formula	symmetry	system	theory	remark	result
Ti₂Mo₂N₃	I4/mmm, #139	spin-orbit: if heavy	anisotropic Eliashberg theory in r2SCAN	-	superconducting temperature by anisotropic Eliashberg theory in r2SCAN, with any correction for spin-orbit coupling 6.6 K
CuAu2TaTe4	P31	-	Boltzmann equation in r2SCAN	-	share of the lattice thermal conductivity that is tunnelling between modes at 300 K by the Boltzmann equation in r2SCAN 3.59 %; ratio of the best direction's lattice thermal conductivity to the worst's at 300 K by the Boltzmann equation in r2SCAN 1.01; lattice thermal conductivity in its worst direction at 300 K by the Boltzmann equation in r2SCAN 1.56 W/(m K); mean width of the phonons, as a share of their frequency, at 300 K by the Boltzmann equation in r2SCAN 2.58 %; mean lattice thermal conductivity at 300 K by the Boltzmann equation in r2SCAN 1.56 W/(m K)
Li4YMg12Al12	I-43m	-	r2SCAN, from the optical spectrum	-	plasma energy of the free electrons 3.73 eV
KTe₂	C2/c, #15	-	r2SCAN+rVV10	-	volume 38.0 Å³ per atom
trirutile-type nickel tantalate	-	-	r2SCAN+U, with HSE06's ε∞	-	highest vibration at Γ, with the longitudinal shift 886 cm⁻¹; largest principal refractive index 2.26
nickel(II) dichromate	P2₁, #4	-	r2SCAN+U	-	volume 15.0 Å³ per atom
TlAlSe₂	I4/mcm, #140	-	r2SCAN+rVV10	-	magnetic moment 0.00 μB per atom
Nd₇Cu₈O₁₆	I4/mmm, #139	-	DFT-r2SCAN	4f moments left out	magnetic moment 0.00 μB per atom
AgCu₈Be₄AuSi₄B₂S₂₀	I-4, #82	-	DFT-r2SCAN	-	volume 16.5 Å³ per atom
RuIrSi	Pnma, #62	-	DFT-HSE06	-	magnetic moment 0.00 μB per atom
Cs₂ZnAlAs₂Br	I-4m2, #119	temperature: 300, mass of: Br, mass: 127.0	Boltzmann equation in r2SCAN, with Br's mass set to 127	-	share of the lattice thermal conductivity that is tunnelling between modes at 300 K by the Boltzmann equation in r2SCAN, with one element's mass changed 6.00 %; share of the heat-carrying phonons' scattering that is by four-phonon collisions at 300 K by the Boltzmann equation in r2SCAN, with one element's mass changed 21.5 %; free path beyond which half of the heat is carried at 300 K by the Boltzmann equation in r2SCAN, with one element's mass changed 7.2 nm; lattice thermal conductivity along a at 300 K by the Boltzmann equation in r2SCAN, with one element's mass changed 1.99 W/(m K); lattice thermal conductivity along b at 300 K by the Boltzmann equation in r2SCAN, with one element's mass changed 1.99 W/(m K); lattice thermal conductivity along c at 300 K by the Boltzmann equation in r2SCAN, with one element's mass changed 0.62 W/(m K)
RbKHfTaON3	Pbca	-	DFT-HSE06	-	computed band gap 3.30 eV